Calculated properties

FrCdCl3 (space group Pm-3m), applied [110]–[001] shear of +0.75% by PBEsol -> strain energy 0.065 meV/atom, shear stress τ 0.108 GPa
ScAl3N4 (space group R3m), +1.5% biaxial strain in the (0001) plane by PBEsol -> strain energy 6.227 meV/atom, ⟨σ∥⟩ (tension positive) 5.705 GPa
ordered Si0.5Ge0.5 (space group Imm2), under biaxial strain of -0.8% in the (001) plane by Tersoff (force field) -> strain energy 1.598 meV/atom, ⟨σ∥⟩ (tension positive) -1.422 GPa
chalcopyrite ZnGeP2, under biaxial strain of -1% in the (001) plane by SCAN -> strain energy 2.020 meV/atom, ⟨σ∥⟩ (tension positive) -1.590 GPa